Computed values

monoclinic Sn$_{2}$VTiS$_{8}$ in C2/m, neutral Sn interstitial ($\mathrm{Sn_{i}}$), 24-atom host supercell, chemical potentials taken from the elemental phases
functional: LDA
remark: doubtful: it includes the strain energy of another functional's geometry
energy of formation: -1.22 eV

(100)-oriented orthorhombic Cd$_{2}$SeTe surface in Pmn2$_{1}$, film 4.5 angstroms in thickness
functional: SevenNet-0 (machine-learned potential)
surface energy per unit area: 0.15 J m-2

monoclinic CaSrSiO$_{4}$ in P2$_{1}$/m
functional: HSE06
calculated maximum bandgap in the neighbourhood of the Fermi energy: 6.273 eV
calculated HOMO-LUMO energy gap ΔE$_{HL}$: 6.273 eV

(010)-oriented orthorhombic Sn$_{2}$InPd$_{2}$RhY$_{3}$ surface in Amm2, film 6.6 angstroms in thickness
functional: PBEsol
surface energy per unit area: 1.45 J m-2

post-perovskite IrCaO$_{3}$
functional: HSE06
density of states N(E) averaged over approximately E$_{F}$ ± 0.4 eV: 0.248 states/eV per atom

monoclinic Sn$_{3}$Ge$_{2}$ in C2, neutral missing Ge atom (VGe) (site 2 of 4), supercell of 30 atoms, under germanium-rich conditions
functional: r²SCAN
energy of formation: 1.88 eV

monoclinic Ga$_{3}$In$_{3}$N$_{4}$As$_{2}$ in Cm, neutral missing In atom (VIn) (next to 3 N), 36-atom host supercell, chemical potentials taken from the elemental phases
functional: r²SCAN
energy of formation: 3.48 eV

tetragonal Al$_{4}$PtFe$_{3}$ in P4/mmm, neutral Pt-on-Fe antisite (PtFe) (site 2 of 3), 32-atom simulation cell
functional: r²SCAN
remark: doubtful
density of states N(E) averaged over approximately E$_{F}$ ± 0.4 eV: 0.421 states/eV per atom
spin polarization near the Fermi level: -31.57 %
total spin moment per cell: 8.506 μB
maximum local spin moment: 2.634 μB

trigonal Co$_{2}$Rh$_{2}$Ru in P3m1, Fe incorporated on the Co sublattice (FeCo) (next to 12 Co), x_Fe = 25%
functional: r²SCAN
a: 2.669 Å
cell parameter along the c axis: 20.81 Å
mean dopant–neighbour distance over the 12 closest atoms: 2.560 Å
lattice volume change on a per-atom basis: 1.089 %

cubic OsSr$_{2}$H$_{6}$ in Fm-3m, neutral Os interstitial ($\mathrm{Os_{i}}$), 72-atom host supercell, chemical potentials taken from the elemental phases
functional: LDA
remark: doubtful: it includes the strain energy of another functional's geometry
energy of formation: 3.96 eV

orthorhombic Pd$_{5}$Ir$_{3}$ in Cmmm
functional: r²SCAN
calculated E$_{g}$: 0.00 eV

monoclinic CoIr$_{3}$Ru in C2/m
functional: PBEsol
remark: without LO-TO splitting
top zone-centre optical mode: 274 cm^-1

hexagonal ZrTe$_{2}$ in P6$_{3}$mc, two-dimensional (2D) nanosheet, 2 monolayers
functional: SOGGA
remark: doubtful: the result may have an error that comes from the set-up or the analysis
WF: 4.89 eV

(110)-oriented tetragonal Al$_{3}$Ni$_{2}$Mn surface in P4/mmm, film 4.0 angstroms in thickness
functional: HSE06
density of states N(E) averaged over approximately E$_{F}$ ± 0.2 eV: 0.404 states/eV per atom
spin polarization near the Fermi level: -17.02 %
maximum local spin moment: 3.975 μB

ZrRuAl in P31m, neutral Al vacancy, 27-atom cell, from the pure elements
functional: LDA
remark: doubtful: it includes the strain energy of another functional's geometry
energy of formation: 3.10 eV

monoclinic SnTiZr$_{2}$Te$_{8}$ in P2/m, two-dimensional (2D) nanosheet, number of layers: 1
functional: HSE06+D3(BJ)
density of states N(E) averaged over approximately E$_{F}$ ± 0.2 eV: 0.198 states/eV per atom

(110)-oriented cubic CoMn$_{2}$V surface in Fm-3m, film 8.0 angstroms in thickness
functional: r²SCAN
remark: doubtful
WF: 4.47 eV

(100)-oriented monoclinic ZnSr$_{2}$PAs surface in P2$_{1}$/m, film 7.0 angstroms in thickness
functional: PBEsol+D3(BJ)
ionization potential: 2.68 eV

NbSn2S6 in P-31m, sheet, 2 layers
functional: r2SCAN+D3(BJ)
cleaving energy: 0.25 J m-2

(110)-oriented tetragonal AgPdY$_{2}$ surface in P4/mmm, film 5.0 angstroms in thickness
functional: r²SCAN
mean nearest-neighbour distance: 2.828 Å
geometric slab thickness excluding atomic radii: 2.586 Å
closest atom–atom distance: 2.789 Å

orthorhombic Al$_{9}$Ru$_{2}$Y$_{3}$ in Immm, neutral missing Ru atom (VRu), 28-atom simulation cell
functional: r2SCAN+rVV10
density of states N(E) averaged over approximately E$_{F}$ ± 0.4 eV: 0.396 states/eV per atom

monoclinic LaTeO$_{4}$F in C2/m
functional: HISS
calculated E$_{g}$: 6.17 eV

(11-20)-oriented rhombohedral Cd$_{4}$S$_{3}$Te surface in R3m, film 6.3 angstroms in thickness
functional: PBEsol
surface energy per unit area: 0.36 J m-2

(101)-oriented tetragonal Ag$_{4}$LaMg$_{5}$ surface in P4/mmm, film 9.7 angstroms in thickness
functional: HISS
remark: doubtful: it includes the strain energy of another functional's geometry
surface energy per unit area: 0.93 J m-2

Y2AsSb in P63/mmc, (11-20) surface, 4.2 Å film
functional: PET-MAD-S 1.6 (machine-learned potential)
surface energy per unit area: 0.89 J m-2

tetragonal NbFePb$_{2}$O$_{6}$ in I4/mmm
functional: PBEsol
remark: not the ground state
a: 5.633 Å
cell parameter along the c axis: 7.952 Å

(001)-oriented monoclinic Y$_{4}$CTe$_{2}$ surface in C2/m, film 14.6 angstroms in thickness
functional: r²SCAN
mean nearest-neighbour distance: 2.631 Å
geometric slab thickness excluding atomic radii: 12.16 Å
closest atom–atom distance: 2.326 Å

InSbSe3 in P3m1, sheet, 1 layer
functional: HLE17
remark: doubtful
ionization potential: 6.84 eV

monoclinic ZrSSe in Pm, Ta incorporated on the Zr sublattice (TaZr) (next to 4 S and 2 Se), substituted fraction x = 1/8
functional: rev-vdW-DF2
remark: doubtful: it includes the strain energy of another functional's geometry
ΔE$_{sub}$: 1.99 eV

TiCu2, (10-10) film, about 7 Å thick, with Co for the outermost Cu
functional: MS1
density of states N(E) averaged over approximately E$_{F}$ ± 0.2 eV: 1.038 states/eV per atom
spin polarization near the Fermi level: -1.25 %
maximum local spin moment: 1.688 μB

(010)-oriented monoclinic HgCd$_{4}$S$_{4}$Se surface in Cm, film 4.2 angstroms in thickness
functional: SOGGA
ionization potential: 5.76 eV

(11-20)-oriented hexagonal YH$_{2}$Cl surface in P6/mmm, film 7.6 angstroms in thickness
functional: r²SCAN
calculated minimum vertical band gap: 2.312 eV